First-principles data

Compound & System & Theory & Shortest bond from adsorbate F to surface Al [Å] \\
\hline
Al(111) with adsorbed F$_2$ and no other surface species or termination layer & coverage 0.91 per nm², reacted: split into 2 × F (on Al), 1 F-F bond opened & RPBE & 1.71 \\